Computed values

RbBe2F5 (C2) was studied in HSE06, where its calculated minimum direct band gap equals 9.318 eV.
ScHfTi4 (P-6) was studied in r2SCAN, where its mass per unit volume equals 5.993 g/cm3, its mean nearest-neighbour distance equals 2.924 Å, its unit cell dimension a equals 5.295 Å, its c equals 4.734 Å, its mean separation ⟨d⟩ between titanium and its 12 closest neighbors equals 2.999 Å and its mean separation ⟨d⟩ between hafnium and its 12 closest neighbors equals 3.013 Å.
Within PET-OMat-S (machine-learned potential), Hf2W3Pt (R-3m) is found to have a lowest zone-center optical phonon frequency (negative if imaginary) of 88.45 cm^-1.
LuSc2S3 (P-3m1) was studied in r2SCAN, where its mass per unit volume equals 5.479 g/cm3, its mean nearest-neighbour distance equals 2.622 Å, its unit cell dimension a equals 3.726 Å, its c equals 9.102 Å and its average distance from the Lu site to its 6 nearest neighbors equals 2.667 Å.
BaMgAl (I4/mmm) (-1% axial strain in the [110] direction) was studied in PBEsol, where its lowest zone-center optical phonon frequency (negative if imaginary) equals 67.66 cm^-1.
SnGe3 (P-4m2) (+1.12% [110]/[001] shear strain) was studied in LDA, where its calculated bandgap energy equals 0.00 eV.
Within PBEsol, InGaPAs (P222_1) is found to have an E_f of -0.25 eV atom⁻¹.
Pb5CdSe3Te3 (P3m1) was studied in GFN1-xTB (tight binding), where its elastic stiffness coefficient c44 equals 37.00 GPa, its Poisson's ratio (Hill) equals 0.350, its polycrystalline P-wave velocity equals 3.499 km/s, its speed of sound (shear waves, polycrystal) equals 1.679 km/s and its Debye temperature Θ_D from the average sound velocity equals 185.3 K.